First-principles data

SevenNet-0+D3(BJ) (machine-learned potential) gives a Ge dopant on an Al site (GeAl) in AlAgSe2O8 (space group #12) (1 in 4) a substitutional energy of 3.94 eV. hybrid DFT (HSE06) predicts that the Bi4In2Ba3(010) surface (space group #12) (7.4 Å film) has a calculated band gap Eg of 0.46 eV. DFT-PBEsol gives the Cu2Y2Mg(100) surface (space group #127) (11.4 Å film) a surface energy of 1.34 J/m^2. DFT-PBEsol predicts that Mn2Fe3Al4 (space group P-3m1) has a DOS near EF (about ±0.2 eV) of 0.875 states/eV per atom, a spin polarization near EF of -25.25 %, a Voigt–Reuss–Hill shear modulus of 70.84 GPa, a Young's modulus E in the Hill approximation of 185.3 GPa, an elastic stiffness c11 of 311.1 GPa and an elastic stiffness c12 of 105.8 GPa. r²SCAN+D3(BJ) predicts that the (100) surface of Ti3Sn (space group I4/mmm) (6.0 Å film) has a work function Φ of 4.12 eV. DFT (r2SCAN) predicts that a Bi dopant on a Te site (BiTe) in ordered Hg0.5Zn0.5Te (space group #122) (1 in 16) has a calculated widest gap in the density of states around EF of 0.313 eV and a calculated HOMO-LUMO gap of 0.000 eV. r²SCAN+SOC predicts that the Ti3Nb2C5(100) surface (space group #12) (8.9 Å film) has a surface energy of 3.87 J/m^2. MACE-MPA-0 (machine-learned potential) predicts that S substituting for O in SrLu2O4 (space group I41/amd) (1 in 16) has a substitutional energy of 3.15 eV. DFT (r2SCAN) predicts that Ag substituting for Ni in L10 NiPt (space group P4/mmm) (25% Ag) has a length of lattice vector a of 2.729 angstrom, a unit-cell parameter c of 3.743 angstrom, an avg. dopant–NN distance (12 neighbors) of 2.701 angstrom and an atomic volume change ΔΩ/Ω0 of 6.211 %. DFT-PBEsol gives the AuCo8(001) surface (space group #139) (3.5 Å film) a magnetization M of 1.62 μ_B/atom. DFT (r2SCAN) predicts that Zr substituting for Ti (next to 12 Co and 4 Ti) in Ti3NbCo8 (space group Cm) (1 in 9) has a length of lattice vector a of 8.116 angstrom, a lattice parameter b of 4.686 angstrom, a unit-cell parameter c of 8.114 angstrom, an avg. dopant–NN distance (16 neighbors) of 2.816 angstrom and an atomic volume change ΔΩ/Ω0 of 1.043 %. DFT-PBEsol gives Mg4SiGeO8 (space group #156) an average volume per atom of 10.8 A^3/atom. DFT (LDA) predicts that the CdScCsCl6(11-20) surface (space group #149) (6.7 Å film) has an ionization potential of 7.53 eV. DFT (LDA) gives a Pb dopant on a Sc site (Pb_Sc) in zircon-type VScO4 (1 in 6) (remark: doubtful) a cell spin magnetic moment of 0.407 μ_B and a maximum local spin moment of 0.173 μ_B. hybrid DFT (HSE06) predicts that the Au5PdCa6(010) surface (space group #65) (15.1 Å film) has a calculated band gap Eg of 0.00 eV. TASK gives a Zn dopant on a Si site (ZnSi) in Ir2Si (space group #62) (1 in 8) a DOS near EF (about ±0.4 eV) of 0.418 states/eV per atom. DFT (r2SCAN) gives SnHgTl2S4 (space group #5) (remark: doubtful) an electron band mass of 0.51 m₀. DFT (r2SCAN) predicts that the AlTa6Ti8(0001) surface (space group #148) (11.2 Å film) has a DOS near EF (about ±0.2 eV) of 1.324 states/eV per atom. SevenNet-0 (machine-learned potential) gives Cu2TiF8 (space group #164) an elastic stiffness c11 of 66.02 GPa, an elastic stiffness c12 of 132.4 GPa, an elastic stiffness c13 of 72.21 GPa, an elastic stiffness c33 of 174.7 GPa, an elastic stiffness c44 of 23.61 GPa and a highest zone-center phonon frequency of the computed cell of 588.3 cm⁻¹. DFT (r2SCAN) predicts that a Cr dopant on a Si site (CrSi) in zircon-type ZrSiO4 (1 in 8) has a length of lattice vector a of 6.641 angstrom, a unit-cell parameter c of 6.021 angstrom, an avg. dopant–NN distance (4 neighbors) of 1.740 angstrom and an atomic volume change ΔΩ/Ω0 of 1.053 %. PET-OMat-S (machine-learned potential) gives the Cu2NiRh(100) surface (space group #119) (3.6 Å film) a surface energy of 1.83 J/m^2. HISS+SOC predicts that the BiCaO2I(100) surface (space group #107) (9.9 Å film) has an E_vac − E_CBM of 3.58 eV. hybrid DFT (HSE06) gives Ga2Ti2Y (space group #139) a DOS near EF (about ±0.2 eV) of 0.549 states/eV per atom, a spin polarization near EF of 5.66 % and a maximum local spin moment of 1.009 μ_B. PET-OMat-S (machine-learned potential) predicts that WNbTa2C2 (space group #156) has a ΔEf of -0.46 eV per atom.